compound & case & theory & remark & result \\
\hline
near-interface trivalent silicon (two Si back bonds, one O back bond), HfSiO$_4$ on Si(001) & in the silicon layer, 0.6 Å away from interface 2 with HfSiO$_4$, bottom (001) face & r2SCAN & one site in one model; a nearby site is lower; a lower state of another sort isn't counted; the same calculation in HSE06 failed its lab check & effective correlation energy U (charge 0) 0.80 eV \\
clean RuAl(110) surface & Si atom (in C5H16NSi2; bonded to N and 2 C, and to Ru of the surface) of reacted SiMe3(NHSiMe3) (split into C5H16NSi2 (on Ru) and CH3 (on Ru)), at a coverage of 1.00/nm² & PBEsol ΔSCF on r²SCAN+rVV10 geometries & its lab check passed, but had no case like this; other products may be lower & core-level Si 2p3/2 binding energy (from the Fermi level, calibrated to one measured line) 100.01 eV \\
surface reaction TaCl(ads) → Ta(ads) + Cl(ads) on Si-terminated TaSi$_2$(10$\bar{1}$2) & - & optB88-vdW//rev-vdW-DF2 & this method puts whole depositions too far uphill & reaction energy (each species adsorbed separately) 1.29 eV \\
Cl_O defect in a-In-Zn-O (In/Zn = 1/5) & charge +1, as a chloride ion, with Cl bonded to Zn at 2.51 Å, In at 2.60 Å, Zn at 2.62 Å, In at 2.63 Å & r2SCAN & a learned potential made the glass & highest harmonic wavenumber of the defect's atoms, with the host held 273 cm-1; Bader charge of that Cl -0.66 e \\